Simulation summary

Crystal & Case & Functional & Remark & Si–O distance (attacked atom to leaving atom) [Å] & Si(attacked)–O(molecule) distance [Å] & Separation of the migrating hydrogen from the molecule-derived oxygen [Å] & Leaving O–transferred H separation [Å] \\
\hline
BPSG (Si$_{28}$B$_6$P$_4$O$_{75}$ model, Si:B:P = 14:3:2) & reaction Si-O + CH3OH → Si-OCH3 + H-O of one molecule with one Si-O bond, at one 1.63 Å bond picked for a low transition state, with the attacked Si bonded to 4 O, and the leaving O to 1 P and 1 Si at an angle of 151° to the bond, in the product & r2SCAN+rVV10 & the glass is a bond-switching model & 3.31 & 1.63 & 1.51 & 1.01 \\